Calculated properties

crystal	symmetry	theory	remark	ν of the strongest IR band within 770–1250 cm⁻¹ [cm^-1]
triclinic W2Si3O12	P1, No. 1	r²SCAN	with a line 89% as strong at 1173 cm⁻¹	890